Relaxed structures from a DFT study of Ca on Ga's site next to a vacancy of N in GaN (P63mc)

They can include metastable forms and reference structures, such as a clean host or a free molecule. Learned potentials proposed many of the starting structures, and made any amorphous part.

A periodic cell (CaGa149N149, charge +2), relaxed in DD-r2SCAN (18.4% exact exchange):
299
Lattice="15.8551 0 0 -7.9275 13.7309 0 0 0 15.4707" pbc="T T T"
Ga 6.422 1.839 0.008
Ga 9.523 1.835 0.002
Ga 1.554 4.639 0.015
Ga 4.79 4.638 0.007
Ga 7.938 4.583 0.001
Ga -3.17 7.312 0.002
Ga 3.168 7.345 0.006
Ga 6.344 7.322 0.001
Ga 9.513 7.31 0.001
Ga -4.724 9.996 0.008
Ga 7.891 10.01 0.007
Ga -1.575 10.065 0.002
Ga 1.583 10.07 -0.001
Ga 4.736 10.06 0.006
Ga -3.147 12.801 0.032
Ga 0.008 12.808 0.002
Ga 6.272 12.811 0.015
Ga 3.566 2.048 0.159
Ga -6.333 12.364 0.159
N 6.337 1.829 1.944
N 9.51 1.833 1.944
N 12.685 1.829 1.944
N -1.584 4.576 1.944
N 4.75 4.573 1.943
N 7.924 4.577 1.942
N 11.097 4.578 1.94
N -3.175 7.325 1.944
N -0.003 7.325 1.94
N 3.172 7.325 1.947
N 6.342 7.323 1.941
N 9.51 7.326 1.942
N -4.758 10.075 1.944
N -1.588 10.07 1.943
N 1.584 10.07 1.942
N 4.754 10.067 1.947
N 7.927 10.076 1.943
N -0.002 12.817 1.943
N 3.168 12.816 1.94
N 0.023 1.817 2.046
N 3.179 1.83 1.965
N 1.585 4.584 1.953
N -6.338 12.809 1.965
N -3.17 12.815 1.962
N 6.335 12.812 1.953
Ga 1.567 0.926 2.643
Ga 4.788 0.894 2.63
Ga 7.94 0.912 2.586
Ga 11.103 0.917 2.576
Ga 14.278 0.93 2.585
Ga -0.008 3.646 2.585
Ga 3.155 3.705 2.621
Ga 6.347 3.667 2.587
Ga 9.516 3.663 2.578
Ga 12.686 3.66 2.573
Ga -1.585 6.403 2.576
Ga 1.579 6.42 2.585
Ga 4.754 6.419 2.585
Ga 7.927 6.407 2.581
Ga 11.099 6.404 2.578
Ga -3.163 9.144 2.586
Ga 9.511 9.147 2.587
Ga 0.002 9.152 2.578
Ga 3.166 9.157 2.584
Ga 6.331 9.15 2.585
Ga -4.723 11.883 2.63
Ga -1.568 11.89 2.59
Ga 1.588 11.899 2.578
Ga 4.743 11.899 2.585
Ga 7.882 11.892 2.621
N 4.759 0.916 4.55
N 7.926 0.915 4.524
N 11.096 0.915 4.52
N 14.265 0.911 4.543
N 0.001 3.667 4.543
N 3.17 3.658 4.545
N 6.341 3.662 4.523
N 9.511 3.663 4.52
N 12.682 3.662 4.52
N -1.587 6.41 4.52
N 1.586 6.411 4.525
N 4.756 6.408 4.523
N 7.926 6.408 4.522
N 11.096 6.409 4.52
N -3.172 9.155 4.524
N -0.001 9.155 4.52
N 3.169 9.155 4.524
N 6.342 9.154 4.523
N 9.512 9.154 4.523
N -4.756 11.898 4.55
N -1.585 11.9 4.527
N 1.583 11.9 4.52
N 4.754 11.898 4.525
N 7.93 11.902 4.545
N 1.606 0.903 4.565
Ga -0.006 1.834 5.158
Ga 3.177 1.832 5.193
Ga 6.355 1.837 5.168
Ga 9.516 1.833 5.154
Ga 12.679 1.833 5.155
Ga -1.591 4.58 5.155
Ga 1.575 4.587 5.167
Ga 4.764 4.583 5.164
Ga 7.931 4.579 5.157
Ga 11.098 4.577 5.152
Ga -3.172 7.319 5.154
Ga -0.004 7.325 5.155
Ga 3.169 7.327 5.158
Ga 6.343 7.322 5.159
Ga 9.513 7.318 5.157
Ga -4.756 10.054 5.168
Ga -1.583 10.065 5.16
Ga 1.583 10.07 5.156
Ga 4.752 10.069 5.158
Ga 7.925 10.06 5.164
Ga -6.341 12.809 5.193
Ga -3.16 12.809 5.177
Ga 0.005 12.815 5.16
Ga 3.167 12.817 5.155
Ga 6.328 12.819 5.167
N 0.004 1.828 7.122
N 3.17 1.83 7.141
N 6.346 1.834 7.106
N 9.511 1.833 7.098
N 12.679 1.833 7.1
N -1.59 4.58 7.1
N 1.585 4.583 7.109
N 4.761 4.58 7.103
N 7.927 4.578 7.1
N 11.095 4.579 7.095
N -3.174 7.323 7.098
N -0.002 7.326 7.097
N 3.172 7.324 7.1
N 6.342 7.323 7.101
N 9.511 7.323 7.1
N -4.758 10.064 7.106
N -1.587 10.069 7.103
N 1.583 10.07 7.099
N 4.756 10.068 7.1
N 7.927 10.063 7.103
N -6.342 12.816 7.141
N -3.167 12.813 7.112
N 0 12.816 7.103
N 3.167 12.816 7.097
N 6.337 12.813 7.109
Ga 4.774 0.911 7.731
Ga 7.935 0.915 7.735
Ga 11.094 0.915 7.728
Ga 14.256 0.915 7.723
Ga -0.006 3.673 7.723
Ga 3.174 3.681 7.726
Ga 6.347 3.666 7.737
Ga 9.514 3.663 7.731
Ga 12.677 3.665 7.726
Ga -1.588 6.412 7.728
Ga 1.583 6.419 7.731
Ga 4.756 6.414 7.733
Ga 7.928 6.407 7.733
Ga 11.098 6.406 7.731
Ga -3.167 9.148 7.735
Ga 9.511 9.147 7.737
Ga 0.001 9.154 7.733
Ga 3.168 9.156 7.731
Ga 6.336 9.151 7.733
Ga -4.744 11.887 7.731
Ga -1.576 11.894 7.738
Ga 1.586 11.899 7.733
Ga 4.745 11.896 7.731
Ga 7.912 11.887 7.726
Ga 1.579 0.919 7.756
N 4.777 0.908 9.679
N 7.931 0.913 9.68
N 11.09 0.912 9.671
N 14.252 0.912 9.677
N -0.006 3.678 9.677
N 3.177 3.683 9.673
N 6.342 3.663 9.683
N 9.511 3.662 9.676
N 12.678 3.665 9.669
N -1.587 6.416 9.671
N 1.583 6.416 9.674
N 4.756 6.413 9.678
N 7.927 6.408 9.679
N 11.097 6.409 9.676
N -3.168 9.152 9.68
N 0 9.155 9.678
N 3.167 9.156 9.675
N 6.337 9.151 9.678
N 9.512 9.152 9.683
N -4.74 11.885 9.679
N -1.583 11.898 9.683
N 1.584 11.899 9.678
N 4.748 11.897 9.674
N 7.912 11.883 9.673
N 1.581 0.918 9.777
Ga 3.233 1.87 10.242
Ga -6.345 12.742 10.242
Ga 6.363 1.836 10.31
Ga 9.515 1.833 10.308
Ga 12.659 1.839 10.3
Ga -0.069 1.87 10.274
Ga -1.606 4.594 10.3
Ga 1.585 4.596 10.299
Ga 4.769 4.594 10.31
Ga 7.933 4.579 10.311
Ga 11.095 4.579 10.309
Ga -3.173 7.32 10.308
Ga -0.004 7.327 10.31
Ga 3.168 7.33 10.307
Ga 6.343 7.323 10.307
Ga 9.513 7.317 10.311
Ga -4.751 10.048 10.31
Ga 7.919 10.05 10.31
Ga -1.582 10.065 10.311
Ga 1.584 10.07 10.309
Ga 4.749 10.068 10.307
Ga -3.158 12.807 10.309
Ga 0.005 12.814 10.311
Ga 3.165 12.816 10.31
Ga 6.325 12.806 10.299
N 3.201 1.847 12.246
N 12.666 1.84 12.235
N -1.603 4.588 12.235
N 1.598 4.589 12.238
N -6.341 12.781 12.246
N 6.337 12.798 12.238
Ga 1.592 0.911 12.292
N -0.023 1.844 12.306
N 6.344 1.833 12.261
N 9.509 1.834 12.252
N 4.758 4.579 12.261
N 7.926 4.578 12.258
N 11.094 4.579 12.254
N -3.176 7.324 12.252
N -0.003 7.323 12.256
N 3.172 7.328 12.251
N 6.343 7.322 12.254
N 9.511 7.323 12.258
N -4.758 10.066 12.261
N -1.587 10.071 12.257
N 1.583 10.07 12.254
N 4.753 10.066 12.251
N 7.926 10.066 12.261
N -3.173 12.816 12.264
N -0.003 12.816 12.257
N 3.169 12.818 12.256
Ga 4.779 0.908 12.872
Ga 7.939 0.913 12.882
Ga 11.09 0.918 12.893
Ga 14.197 0.884 12.891
Ga -0.009 3.739 12.891
Ga 3.167 3.689 12.869
Ga 6.348 3.667 12.887
Ga 9.515 3.663 12.889
Ga 12.679 3.664 12.89
Ga -1.592 6.413 12.894
Ga 1.587 6.425 12.889
Ga 4.754 6.42 12.879
Ga 7.927 6.408 12.887
Ga 11.098 6.405 12.889
Ga -3.163 9.145 12.882
Ga 6.33 9.149 12.879
Ga 9.511 9.145 12.887
Ga 0.002 9.154 12.888
Ga 3.166 9.157 12.887
Ga -4.739 11.883 12.872
Ga -1.575 11.894 12.891
Ga 1.586 11.898 12.888
Ga 4.742 11.89 12.889
Ga 7.901 11.889 12.869
N 14.147 0.829 14.784
N 4.775 0.9 14.83
N 7.939 0.906 14.828
N 11.077 0.915 14.834
N 3.153 3.668 14.829
N 6.334 3.661 14.84
N 9.509 3.663 14.834
N 12.684 3.661 14.831
N 0.013 3.81 14.784
N -1.597 6.426 14.834
N 1.602 6.445 14.832
N 4.753 6.425 14.828
N 7.923 6.41 14.833
N 11.095 6.41 14.834
N -3.158 9.148 14.828
N 6.325 9.148 14.828
N -0.001 9.16 14.832
N 3.165 9.157 14.831
N 9.509 9.161 14.84
N -4.734 11.891 14.83
N -1.59 11.903 14.839
N 1.58 11.897 14.832
N 4.733 11.867 14.832
N 7.913 11.912 14.829
Ca 0.268 1.676 15.278
Ga 12.681 1.824 15.466
Ga -1.581 4.583 15.466
Ga 11.103 4.574 15.467
Ga -0.007 7.329 15.465
Ga 3.162 12.818 15.465

A periodic cell (CaGa149N149, charge +1, net moment 1 μB), relaxed in DD-r2SCAN (18.4% exact exchange):
299
Lattice="15.8551 0 0 -7.9275 13.7309 0 0 0 15.4707" pbc="T T T"
Ga 6.385 1.838 0.007
Ga 9.508 1.835 0.003
Ga 1.562 4.633 0.008
Ga 4.768 4.599 0.006
Ga 7.93 4.582 0.001
Ga -3.178 7.325 0.003
Ga 3.174 7.34 0.006
Ga 6.343 7.322 0.001
Ga 9.509 7.318 0.001
Ga -4.741 10.028 0.007
Ga 7.914 10.048 0.006
Ga -1.579 10.064 0
Ga 1.585 10.069 -0.001
Ga 4.743 10.058 0.006
Ga -3.145 12.8 0.015
Ga 0.008 12.812 0.001
Ga 6.281 12.807 0.008
Ga 3.373 1.904 0.068
Ga -6.305 12.603 0.068
N 6.338 1.83 1.946
N 9.507 1.833 1.946
N 12.679 1.831 1.947
N -1.589 4.581 1.947
N 4.75 4.574 1.944
N 7.922 4.578 1.943
N 11.094 4.579 1.943
N -3.177 7.327 1.946
N -0.002 7.324 1.942
N 3.172 7.326 1.948
N 6.341 7.324 1.943
N 9.509 7.327 1.943
N -4.758 10.073 1.946
N -1.588 10.07 1.944
N 1.584 10.07 1.943
N 4.755 10.067 1.948
N 7.927 10.076 1.944
N -0.002 12.817 1.944
N 3.169 12.817 1.942
N 3.171 1.826 1.952
N 1.584 4.584 1.95
N -6.338 12.818 1.952
N -3.17 12.814 1.951
N 6.335 12.813 1.95
N 0.01 1.824 2.086
Ga 1.571 0.924 2.638
Ga 4.774 0.903 2.605
Ga 7.933 0.914 2.584
Ga 11.098 0.918 2.578
Ga 14.271 0.926 2.593
Ga -0.009 3.654 2.593
Ga 3.158 3.684 2.596
Ga 6.342 3.665 2.583
Ga 9.513 3.664 2.578
Ga 12.684 3.661 2.576
Ga -1.588 6.406 2.578
Ga 1.581 6.415 2.583
Ga 4.754 6.413 2.582
Ga 7.926 6.408 2.58
Ga 11.096 6.407 2.578
Ga -3.167 9.15 2.584
Ga 0.001 9.152 2.577
Ga 3.168 9.156 2.583
Ga 6.336 9.153 2.582
Ga 9.51 9.152 2.583
Ga -4.738 11.891 2.605
Ga -1.575 11.893 2.584
Ga 1.587 11.9 2.577
Ga 4.748 11.9 2.583
Ga 7.901 11.9 2.597
N 4.757 0.916 4.535
N 7.925 0.915 4.524
N 11.094 0.915 4.523
N 14.257 0.909 4.548
N -0.001 3.675 4.548
N 3.169 3.658 4.533
N 6.34 3.662 4.523
N 9.51 3.663 4.522
N 12.682 3.662 4.524
N -1.588 6.412 4.523
N 1.586 6.411 4.526
N 4.756 6.407 4.523
N 7.926 6.409 4.522
N 11.095 6.41 4.522
N -3.172 9.156 4.524
N -0.001 9.155 4.521
N 3.17 9.154 4.525
N 6.342 9.154 4.523
N 9.512 9.155 4.523
N -4.756 11.899 4.535
N -1.586 11.9 4.525
N 1.584 11.9 4.521
N 4.754 11.898 4.526
N 7.929 11.903 4.533
N 1.603 0.905 4.566
Ga -0.007 1.834 5.15
Ga 3.176 1.833 5.182
Ga 6.349 1.835 5.161
Ga 9.513 1.833 5.155
Ga 12.677 1.832 5.16
Ga -1.59 4.581 5.16
Ga 1.579 4.584 5.166
Ga 4.758 4.58 5.159
Ga 7.928 4.579 5.157
Ga 11.097 4.577 5.153
Ga -3.173 7.322 5.155
Ga -0.003 7.325 5.155
Ga 3.17 7.325 5.157
Ga 6.342 7.323 5.157
Ga 9.512 7.321 5.157
Ga -4.757 10.061 5.161
Ga -1.584 10.067 5.158
Ga 1.584 10.07 5.156
Ga 4.754 10.069 5.157
Ga 7.925 10.066 5.159
Ga -6.341 12.809 5.182
Ga -3.165 12.812 5.166
Ga 0.003 12.815 5.158
Ga 3.168 12.817 5.155
Ga 6.333 12.817 5.166
N 0.001 1.83 7.111
N 3.173 1.831 7.126
N 6.344 1.833 7.103
N 9.511 1.832 7.099
N 12.68 1.832 7.106
N -1.589 4.579 7.106
N 1.586 4.58 7.11
N 4.759 4.579 7.101
N 7.926 4.578 7.101
N 11.094 4.579 7.097
N -3.174 7.323 7.099
N -0.001 7.325 7.099
N 3.172 7.324 7.101
N 6.342 7.323 7.101
N 9.511 7.323 7.101
N -4.757 10.066 7.103
N -1.586 10.069 7.101
N 1.584 10.07 7.1
N 4.756 10.068 7.101
N 7.927 10.065 7.101
N -6.341 12.813 7.126
N -3.168 12.814 7.106
N 0 12.816 7.101
N 3.168 12.815 7.099
N 6.34 12.813 7.11
Ga 1.58 0.918 7.741
Ga 4.768 0.912 7.731
Ga 7.932 0.915 7.733
Ga 11.094 0.914 7.731
Ga 14.264 0.917 7.73
Ga -0.004 3.665 7.73
Ga 3.174 3.673 7.73
Ga 6.344 3.664 7.735
Ga 9.513 3.663 7.732
Ga 12.678 3.665 7.73
Ga -1.587 6.411 7.731
Ga 1.584 6.415 7.732
Ga 4.756 6.411 7.733
Ga 7.927 6.408 7.734
Ga 11.097 6.407 7.732
Ga 9.511 9.15 7.735
Ga -3.169 9.15 7.733
Ga 0.001 9.153 7.734
Ga 3.169 9.155 7.732
Ga 6.339 9.152 7.733
Ga -4.749 11.892 7.731
Ga -1.579 11.896 7.735
Ga 1.586 11.899 7.734
Ga 4.749 11.897 7.732
Ga 7.919 11.891 7.73
N 1.583 0.916 9.721
N 4.77 0.91 9.679
N 7.93 0.914 9.678
N 11.093 0.912 9.673
N 14.266 0.915 9.686
N -0.002 3.664 9.686
N 3.177 3.672 9.676
N 6.342 3.663 9.681
N 9.511 3.662 9.677
N 12.678 3.665 9.671
N -1.586 6.413 9.673
N 1.585 6.414 9.675
N 4.756 6.41 9.679
N 7.926 6.408 9.679
N 11.097 6.409 9.677
N -3.169 9.152 9.678
N 0.001 9.154 9.678
N 3.17 9.154 9.676
N 6.34 9.153 9.679
N 9.512 9.153 9.681
N -4.745 11.891 9.679
N -1.582 11.898 9.68
N 1.586 11.899 9.678
N 4.751 11.897 9.675
N 7.921 11.89 9.676
Ga -0.029 1.847 10.303
Ga 3.203 1.848 10.261
Ga 6.356 1.834 10.309
Ga 9.514 1.832 10.31
Ga 12.668 1.838 10.302
Ga -1.6 4.587 10.302
Ga 1.587 4.589 10.301
Ga 4.764 4.586 10.312
Ga 7.93 4.578 10.312
Ga 11.095 4.579 10.312
Ga -3.172 7.321 10.31
Ga -0.002 7.325 10.312
Ga 3.17 7.327 10.309
Ga 6.342 7.323 10.311
Ga 9.513 7.32 10.312
Ga -4.753 10.055 10.309
Ga -1.582 10.065 10.311
Ga 1.585 10.069 10.311
Ga 4.753 10.068 10.309
Ga 7.924 10.058 10.312
Ga -6.341 12.778 10.261
Ga -3.16 12.809 10.307
Ga 0.005 12.814 10.311
Ga 3.169 12.816 10.312
Ga 6.332 12.807 10.301
N 3.203 1.84 12.245
N 12.666 1.841 12.236
N -1.603 4.587 12.236
N 1.6 4.588 12.237
N -6.334 12.783 12.245
N 6.34 12.797 12.237
N -0.003 1.832 12.324
N 6.348 1.833 12.256
N 9.509 1.834 12.253
N 4.758 4.577 12.261
N 7.925 4.578 12.258
N 11.093 4.58 12.256
N -3.176 7.324 12.253
N -0.002 7.321 12.257
N 3.174 7.326 12.253
N 6.342 7.323 12.257
N 9.511 7.324 12.258
N -4.756 10.063 12.256
N -1.585 10.068 12.256
N 1.585 10.069 12.256
N 4.755 10.065 12.253
N 7.928 10.068 12.261
N -3.167 12.813 12.257
N 0.001 12.816 12.256
N 3.171 12.818 12.257
Ga 1.616 0.898 12.554
Ga 4.785 0.905 12.876
Ga 7.937 0.914 12.887
Ga 11.091 0.919 12.895
Ga 14.202 0.884 12.893
Ga -0.007 3.735 12.893
Ga 3.168 3.681 12.879
Ga 6.346 3.665 12.89
Ga 9.513 3.663 12.891
Ga 12.679 3.664 12.892
Ga -1.592 6.412 12.895
Ga 1.589 6.42 12.892
Ga 4.755 6.414 12.886
Ga 7.927 6.408 12.889
Ga 11.097 6.407 12.891
Ga -3.166 9.146 12.887
Ga 9.512 9.148 12.89
Ga 0.002 9.152 12.89
Ga 3.169 9.155 12.89
Ga 6.335 9.151 12.886
Ga -4.733 11.88 12.876
Ga -1.573 11.892 12.89
Ga 1.588 11.898 12.891
Ga 4.747 11.891 12.892
Ga 7.909 11.893 12.878
N 14.11 0.821 14.779
N 4.786 0.897 14.826
N 7.927 0.91 14.832
N 11.062 0.916 14.835
N 3.15 3.648 14.833
N 6.335 3.661 14.838
N 9.505 3.665 14.836
N 12.679 3.664 14.835
N 0.002 3.846 14.779
N -1.604 6.438 14.835
N 1.605 6.447 14.833
N 4.754 6.41 14.834
N 7.923 6.41 14.835
N 11.092 6.412 14.836
N -3.167 9.157 14.832
N 0 9.158 14.834
N 3.169 9.155 14.833
N 6.338 9.155 14.834
N 9.51 9.16 14.838
N -4.726 11.883 14.826
N -1.581 11.897 14.835
N 1.582 11.897 14.834
N 4.732 11.863 14.833
N 7.929 11.925 14.833
Ca 0.2 1.715 15.321
Ga 12.664 1.823 15.467
Ga -1.589 4.597 15.467
Ga 11.098 4.577 15.469
Ga -0.006 7.327 15.465
Ga 3.165 12.818 15.465

A periodic cell (CaGa149N149), relaxed in DD-r2SCAN (18.4% exact exchange):
299
Lattice="15.8551 0 0 -7.9275 13.7309 0 0 0 15.4707" pbc="T T T"
Ga 0.001 1.835 0
Ga 9.511 1.835 0
Ga 12.683 1.835 0
Ga -1.584 4.579 -0.001
Ga 11.096 4.579 -0.001
Ga -3.172 7.325 0.004
Ga -0.002 7.327 0.003
Ga 3.175 7.333 0.023
Ga 6.337 7.333 0.023
Ga 9.513 7.327 0.003
Ga 1.585 10.075 0.001
Ga 4.756 10.072 0
Ga 7.926 10.075 0.001
Ga -6.341 12.818 0.002
Ga -3.172 12.81 0
Ga -0.002 12.818 0.002
Ga 3.171 12.82 0
Ga 6.341 12.82 0
Ga 4.756 4.592 0.053
N 0 1.833 1.943
N 3.17 1.834 1.941
N 6.341 1.834 1.941
N 9.511 1.833 1.943
N 12.683 1.833 1.944
N -1.585 4.577 1.943
N 1.592 4.578 1.941
N 7.92 4.578 1.941
N 11.097 4.577 1.943
N -3.172 7.324 1.947
N -0.003 7.324 1.949
N 9.515 7.324 1.949
N -4.757 10.07 1.943
N -1.587 10.07 1.943
N 1.582 10.075 1.948
N 7.929 10.075 1.948
N -6.341 12.818 1.945
N -3.172 12.816 1.944
N -0.003 12.818 1.945
N 3.17 12.82 1.944
N 6.342 12.82 1.944
N 4.756 4.56 1.988
N 3.155 7.336 1.976
N 6.357 7.336 1.976
N 4.756 10.073 1.951
Ga 1.584 0.916 2.576
Ga 4.756 0.916 2.575
Ga 7.927 0.916 2.576
Ga 11.098 0.918 2.577
Ga 14.269 0.918 2.577
Ga 0.002 3.664 2.574
Ga 3.167 3.659 2.595
Ga 6.345 3.659 2.595
Ga 9.51 3.664 2.574
Ga 12.683 3.663 2.577
Ga -1.587 6.408 2.578
Ga 1.583 6.411 2.587
Ga 4.756 6.416 2.567
Ga 7.929 6.411 2.587
Ga 11.098 6.408 2.578
Ga -3.172 9.155 2.577
Ga -0.001 9.156 2.577
Ga 3.168 9.161 2.589
Ga 6.344 9.161 2.589
Ga 9.512 9.156 2.577
Ga -4.757 11.899 2.577
Ga -1.586 11.899 2.577
Ga 1.585 11.904 2.577
Ga 4.756 11.903 2.576
Ga 7.927 11.904 2.577
N 1.584 0.915 4.521
N 4.756 0.913 4.521
N 7.927 0.915 4.521
N 11.098 0.917 4.522
N 14.269 0.917 4.522
N -0.001 3.661 4.519
N 3.169 3.658 4.538
N 6.343 3.658 4.538
N 9.513 3.661 4.519
N 12.683 3.662 4.522
N -1.587 6.406 4.522
N 1.584 6.406 4.535
N 4.756 6.407 4.526
N 7.927 6.406 4.535
N 11.098 6.406 4.522
N -3.172 9.154 4.522
N -0.001 9.154 4.522
N 3.17 9.155 4.535
N 6.342 9.155 4.535
N 9.513 9.154 4.522
N -4.757 11.899 4.521
N -1.586 11.899 4.521
N 1.585 11.902 4.522
N 4.756 11.904 4.521
N 7.926 11.902 4.522
Ga -0.002 1.831 5.154
Ga 3.17 1.825 5.156
Ga 6.342 1.825 5.156
Ga 9.513 1.831 5.154
Ga 12.683 1.832 5.156
Ga -1.586 4.577 5.155
Ga 1.581 4.575 5.158
Ga 4.756 4.583 5.16
Ga 7.931 4.575 5.158
Ga 11.098 4.577 5.155
Ga -3.172 7.322 5.155
Ga -0.003 7.324 5.155
Ga 3.175 7.321 5.163
Ga 6.336 7.321 5.163
Ga 9.514 7.324 5.155
Ga -4.757 10.067 5.156
Ga -1.586 10.067 5.156
Ga 1.583 10.071 5.156
Ga 4.756 10.075 5.156
Ga 7.929 10.071 5.156
Ga -6.343 12.814 5.153
Ga -3.172 12.811 5.153
Ga 0 12.814 5.153
Ga 3.171 12.817 5.155
Ga 6.341 12.817 5.155
N -0.001 1.83 7.099
N 3.17 1.821 7.101
N 6.341 1.821 7.101
N 9.513 1.83 7.099
N 12.683 1.831 7.101
N -1.586 4.575 7.1
N 1.583 4.571 7.102
N 4.756 4.576 7.119
N 7.929 4.571 7.102
N 11.097 4.575 7.1
N -3.172 7.321 7.099
N -0.003 7.323 7.098
N 3.179 7.316 7.119
N 6.333 7.316 7.119
N 9.515 7.323 7.098
N -4.757 10.066 7.1
N -1.586 10.066 7.1
N 1.582 10.069 7.098
N 4.756 10.075 7.095
N 7.93 10.069 7.098
N -6.343 12.812 7.098
N -3.172 12.808 7.098
N -0.001 12.812 7.098
N 3.17 12.816 7.1
N 6.341 12.816 7.1
Ga 1.579 0.908 7.729
Ga 4.756 0.904 7.728
Ga 7.932 0.908 7.729
Ga 11.099 0.914 7.734
Ga 14.268 0.914 7.734
Ga -0.003 3.659 7.736
Ga 3.164 3.651 7.717
Ga 6.348 3.651 7.717
Ga 9.515 3.659 7.736
Ga 12.683 3.661 7.735
Ga -1.587 6.407 7.733
Ga 1.579 6.405 7.727
Ga 7.933 6.405 7.727
Ga 11.099 6.407 7.733
Ga -3.172 9.151 7.734
Ga 0.001 9.152 7.736
Ga 3.172 9.161 7.727
Ga 6.34 9.161 7.727
Ga 9.511 9.152 7.736
Ga -4.759 11.894 7.732
Ga -1.584 11.894 7.732
Ga 1.587 11.898 7.733
Ga 4.756 11.902 7.736
Ga 7.925 11.898 7.733
Ga 4.756 6.402 7.773
N 1.577 0.906 9.674
N 4.756 0.9 9.673
N 7.934 0.906 9.674
N 11.098 0.917 9.679
N 14.269 0.917 9.679
N 3.159 3.634 9.674
N 6.352 3.634 9.674
N 0.001 3.659 9.683
N 9.51 3.659 9.683
N 12.683 3.662 9.68
N -1.59 6.404 9.675
N 1.569 6.397 9.66
N 7.943 6.397 9.66
N 11.102 6.404 9.675
N -3.172 9.151 9.679
N 0.002 9.151 9.68
N 3.172 9.171 9.659
N 6.339 9.171 9.659
N 9.509 9.151 9.68
N -4.76 11.894 9.677
N -1.584 11.894 9.677
N 1.587 11.902 9.676
N 4.756 11.906 9.68
N 7.925 11.902 9.676
N 4.756 6.376 9.778
Ga -0.002 1.829 10.312
Ga 3.164 1.798 10.3
Ga 6.347 1.798 10.3
Ga 9.514 1.829 10.312
Ga 12.683 1.831 10.312
Ga 4.756 4.497 10.269
Ga -1.586 4.578 10.313
Ga 1.584 4.581 10.307
Ga 7.928 4.581 10.307
Ga 11.098 4.577 10.313
Ga -3.172 7.32 10.313
Ga -0.008 7.32 10.316
Ga 9.519 7.32 10.316
Ga 3.12 7.354 10.315
Ga 6.392 7.354 10.315
Ga -4.759 10.063 10.314
Ga -1.585 10.063 10.314
Ga 1.586 10.073 10.318
Ga 4.756 10.072 10.316
Ga 7.925 10.073 10.318
Ga -6.346 12.807 10.312
Ga -3.172 12.798 10.31
Ga 0.003 12.807 10.312
Ga 3.171 12.817 10.314
Ga 6.341 12.817 10.314
N 3.173 1.794 12.244
N 6.339 1.794 12.244
N 2.987 7.438 12.197
N 6.525 7.438 12.197
N 0.005 1.836 12.258
N 9.507 1.836 12.258
N 12.683 1.835 12.257
N -1.577 4.574 12.26
N 1.633 4.582 12.256
N 7.879 4.582 12.256
N 11.089 4.574 12.26
N -3.172 7.322 12.256
N -0.046 7.324 12.256
N 9.558 7.324 12.256
N -4.754 10.068 12.257
N -1.59 10.068 12.257
N 1.561 10.112 12.258
N 4.756 10.081 12.26
N 7.95 10.112 12.258
N -6.336 12.822 12.256
N -3.172 12.799 12.254
N -0.008 12.822 12.256
N 3.169 12.827 12.259
N 6.343 12.827 12.259
Ca 4.756 6.259 12.78
Ga 1.576 0.906 12.895
Ga 4.756 0.883 12.891
Ga 7.935 0.906 12.895
Ga 11.099 0.922 12.892
Ga 14.268 0.922 12.892
Ga 3.199 3.599 12.865
Ga 6.313 3.599 12.865
Ga 0.014 3.665 12.893
Ga 9.497 3.665 12.893
Ga 12.683 3.662 12.892
Ga -1.6 6.407 12.898
Ga 1.551 6.443 12.893
Ga 7.961 6.443 12.893
Ga 11.112 6.407 12.898
Ga -3.172 9.151 12.891
Ga 0 9.157 12.887
Ga 3.146 9.181 12.891
Ga 6.366 9.181 12.891
Ga 9.512 9.157 12.887
Ga -4.759 11.893 12.891
Ga -1.584 11.893 12.891
Ga 1.58 11.918 12.896
Ga 4.756 11.906 12.892
Ga 7.932 11.918 12.896
N 1.588 0.921 14.837
N 4.756 0.912 14.832
N 7.923 0.921 14.837
N 11.096 0.923 14.836
N 14.271 0.923 14.836
N 0.008 3.666 14.834
N 3.19 3.668 14.812
N 6.322 3.668 14.812
N 9.504 3.666 14.834
N 12.683 3.665 14.836
N -1.589 6.408 14.842
N 1.581 6.415 14.84
N 7.93 6.415 14.841
N 11.1 6.408 14.842
N -3.172 9.154 14.836
N 0 9.156 14.836
N 3.167 9.166 14.843
N 6.345 9.166 14.843
N 9.512 9.156 14.836
N -4.758 11.901 14.836
N -1.586 11.901 14.836
N 1.583 11.911 14.84
N 4.756 11.908 14.838
N 7.929 11.911 14.84
N 4.756 6.41 15.012
Ga 3.175 1.831 15.468
Ga 6.337 1.831 15.468
Ga 1.593 4.589 15.461
Ga 7.918 4.589 15.461
Ga -4.758 10.068 15.469
Ga -1.585 10.068 15.469
